## ZrCo3B2 [R-3m], Ti substituting for Zr (site 1 of 2), 1 in 6
HSE06 results
DOS within ~0.4 eV of EF: 0.289 states/eV per atom

## In9GaSn2 [P4/mmm], neutral In-on-Sn antisite, 24-atom cell
r²SCAN+rVV10 results
DOS within ~0.4 eV of EF: 0.452 states/eV per atom

## Ti8CoRhAl6 [P1]
PBEsol results
DOS within ~0.4 eV of EF: 0.903 states/eV per atom
enthalpy of mixing ΔH_mix from the Cm end members Ti4CoAl3 and Ti4RhAl3: 1.842 meV/atom

## CaLaAuZn [F-43m], Ni substituting for Au, 1 in 8
r2SCAN results
DOS within ~0.4 eV of EF: 0.661 states/eV per atom

## Nb2NiSi2 [Immm, orthorhombic], vanadium-on-niobium substitution, 7.14% V-doped
HSE06 results
DOS within ~0.4 eV of EF: 0.239 states/eV per atom

## La3Ag2NiGaSn2 [Amm2, orthorhombic]
r2SCAN results
DOS within ~0.4 eV of EF: 0.584 states/eV per atom
enthalpy of mixing ΔH_mix from the P-62m end members La3Ag2NiSn3 and La3Ag2NiGa3: -3.372 meV/atom

## IrPt3 [Pm-3m], Ni substituting for Ir, 1 in 8
vdW-DF3-opt1 results
DOS within ~0.4 eV of EF: 1.464 states/eV per atom

## MoCo2Al [P4/mmm, tetragonal], neutral V_Mo, periodic cell with 32 atoms
PBEsol results
DOS within ~0.4 eV of EF: 0.730 states/eV per atom

## Ag2SnGeTe4 [Fmm2, orthorhombic], neutral V_Te (site 1 of 2), periodic cell with 32 atoms
optPBE-vdW results
DOS within ~0.4 eV of EF: 0.174 states/eV per atom

## Ru5Rh4Pt [Pm, monoclinic], neutral V_Ru (site 3 of 5), periodic cell with 40 atoms
PBEsol results
DOS within ~0.4 eV of EF: 1.167 states/eV per atom

## Nb3MoN4 [P-6m2, hexagonal], B_N (next to 6 Nb), substituted fraction x = 1/16
HSE06 results
DOS within ~0.4 eV of EF: 0.253 states/eV per atom

## Sc5Se4 [I4/m], neutral Se vacancy, 27-atom cell
PBEsol results
DOS within ~0.4 eV of EF: 0.877 states/eV per atom

## Hf4N [Cmmm, orthorhombic]
N12-SX results
DOS within ~0.4 eV of EF: 0.305 states/eV per atom

## hP12-WB2 [P63/mmc]
r2SCAN results
DOS within ~0.4 eV of EF: 0.263 states/eV per atom

## BaNiGa2 [Cmcm, orthorhombic]
r2SCAN results
DOS within ~0.4 eV of EF: 0.540 states/eV per atom

## Hf6InN [R-3, rhombohedral], P_N, substituted fraction x = 1/4
SOGGA11 results
DOS within ~0.4 eV of EF: 0.857 states/eV per atom

## Mg2Rh3In [Cmmm], neutral In vacancy, 54-atom cell
HSE06 results
DOS within ~0.4 eV of EF: 0.370 states/eV per atom

## Co3Al2Si [P4/mmm, tetragonal], Ga_Al, substituted fraction x = 1/8
HISS results
DOS within ~0.4 eV of EF: 0.244 states/eV per atom
degree of spin polarisation around EF: -4.73 %
total magnetic moment per cell: 8.566 Bohr magnetons
max. atomic spin moment ms: 1.069 Bohr magnetons

## Ni4AuIn [F-43m, cubic], Hg_Au, substituted fraction x = 1/4
r2SCAN results
remark: not the ground state; doubtful
DOS within ~0.4 eV of EF: 1.013 states/eV per atom

## BaW4O12 [Im-3m, cubic]
BEEF-vdW results
remark: doubtful: the k-mesh, or the interpolation on it, may be too coarse
DOS within ~0.4 eV of EF: 0.170 states/eV per atom

## Pd2Ge [P31m, trigonal]
rev-vdW-DF2 results
DOS within ~0.4 eV of EF: 0.238 states/eV per atom

## Nb3Si2 [P4/mbm, tetragonal], Sb_Si, substituted fraction x = 1/12
HSE06 results
DOS within ~0.4 eV of EF: 0.456 states/eV per atom

## Ni2InBi3 [P42/mcm]
r2SCAN results
DOS within ~0.4 eV of EF: 0.518 states/eV per atom

## Sr2ScPt4Zn3 [P-4m2]
r²SCAN+SOC results
DOS within ~0.4 eV of EF: 0.400 states/eV per atom

## InBi (indium bismuthide) [P4/nmm, tetragonal], Si_Bi, 25% Si-doped
AM05 results
DOS within ~0.4 eV of EF: 0.471 states/eV per atom

## Hf6ZrCN6 [R3m], neutral Hf vacancy (site 3 of 6), 42-atom cell
r²SCAN+SOC results
DOS within ~0.4 eV of EF: 0.231 states/eV per atom

## Rh7Ga [Fm-3m, cubic], Al_Ga, substituted fraction x = 1/4
r²SCAN+D3(BJ)-ATM results
DOS within ~0.4 eV of EF: 0.961 states/eV per atom

## ZrTiGe [Ima2, orthorhombic]
HSE06 results
DOS within ~0.4 eV of EF: 0.374 states/eV per atom

## Al8As3PSb4 [R-3m, rhombohedral]
r2SCAN results
DOS within ~0.4 eV of EF: 0.325 states/eV per atom
enthalpy of mixing ΔH_mix from the R-3m end members Al2AsSb and Al2PSb: 3.011 meV/atom

## Ca2Pd2Si [Fdd2], neutral Si-on-Pd antisite, 30-atom cell
PBEsol results
DOS within ~0.4 eV of EF: 0.404 states/eV per atom

## TiMoSi [Pnma, orthorhombic]
vdW-DF-C09 results
DOS within ~0.4 eV of EF: 0.524 states/eV per atom

## Zr3TiSb2As2 [P3m1, trigonal], neutral Ti_As (next to 3 Ti and 3 Zr), periodic cell with 32 atoms
r²SCAN+SOC results
DOS within ~0.4 eV of EF: 0.546 states/eV per atom